{"compound": "HfO2", "space_group": "Pca21", "system": "Ti on Hf's site, charge +2, spin 1, about C1 symmetry, nucleus: Ti with 7 O at 1.91 to 2.25 Å, part of the defect, 2.25 Å from the atom with the most spin", "method": "r²SCAN on HSE06 geometries", "remark": "not checked against measurements; a lower, rearranged state exists; the electron may be partly the host's own", "nuclear quadrupole coupling constant C_Q of ⁴⁷Ti [MHz]": 31.9}
{"compound": "β-Ga₂O₃", "system": "Ti–Li complex (TiGa–LiGa), charge 0, spin 1/2, on the Ga site with 4 O at a mean 1.84 Å and the Ga site with 6 O at a mean 2.00 Å, about C1 symmetry, nucleus: Ti with 6 O at 1.75 to 2.21 Å, part of the defect, 4.52 Å from the atom with the most spin", "method": "r²SCAN on HSE06 geometries", "remark": "not checked against measurements", "nuclear quadrupole coupling constant C_Q of ⁴⁷Ti [MHz]": -35.3}
{"compound": "rutile O₂Ti", "space_group": "P4₂/mnm", "system": "vacancy–Mg complex (VO–MgTi), charge -1, spin 1/2, about C1 symmetry, nucleus: Ti with 6 O at 1.92 to 2.00 Å, 3.58 Å from the atom with the most spin, mean of 2 alike", "method": "DD-PBE0 on HSE06 geometries", "remark": "not checked against measurements", "nuclear quadrupole coupling constant C_Q of ⁴⁷Ti [MHz]": -14.0}
{"compound": "HfZrO4", "space_group": "Pc", "system": "N on O's site next to Ti on Hf's site, polar orthorhombic phase, Hf and Zr in alternate (001) planes, charge 0, spin 1/2, on the O site with 2 Hf and 1 Zr at a mean 2.11 Å, about C1 symmetry, nucleus: Ti with 1 N at 1.94 Å and 6 O at 2.02 to 2.32 Å, part of the defect, 1.94 Å from the atom with the most spin", "method": "DD-PBE0 on HSE06 geometries", "remark": "not checked against measurements; this charge is never the stable one", "nuclear quadrupole coupling constant C_Q of ⁴⁷Ti [MHz]": 32.3}
{"compound": "4H-CSi", "system": "C–Ti complex (Cᵢ–Ti_Si), 4H polytype, charge -1, spin 1/2, on the quasi-cubic site of Si, about Cs symmetry, nucleus: Ti with 5 C at 1.91 to 2.09 Å, part of the defect, 1.91 Å from the atom with the most spin", "method": "r²SCAN on HSE06 geometries", "remark": "not checked against measurements", "nuclear quadrupole coupling constant C_Q of ⁴⁷Ti [MHz]": -46.3}
{"compound": "magnesium oxide MgO", "system": "Ti–Na complex (TiMg–NaMg), charge 0, spin 1/2, about Cs symmetry, nucleus: Ti with 6 O at 1.98 to 2.12 Å, part of the defect and with the most spin", "method": "r²SCAN on HSE06 geometries", "remark": "not checked against measurements", "nuclear quadrupole coupling constant C_Q of ⁴⁷Ti [MHz]": 32.6}
{"compound": "monoclinic ZrO2", "space_group": "P21/c", "system": "Si on Zr's site next to Ti on Zr's site, charge +1, spin 1/2, about C1 symmetry, nucleus: Ti with 6 O at 1.81 to 2.29 Å, part of the defect, 4.85 Å from the atom with the most spin", "method": "DD-PBE0 on HSE06 geometries", "remark": "not checked against measurements; a lower, rearranged state exists", "nuclear quadrupole coupling constant C_Q of ⁴⁷Ti [MHz]": 33.7}
{"compound": "gallium phosphide GaP", "system": "Ti at the Ga position (TiGa), charge 0, spin 1/2, about D2 symmetry, nucleus: Ti with 4 P at 2.42 to 2.43 Å, part of the defect and with the most spin", "method": "PBEsol on HSE06 geometries", "remark": "not checked against measurements; another electronic state than HSE06's", "nuclear quadrupole coupling constant C_Q of ⁴⁷Ti [MHz]": -10.8}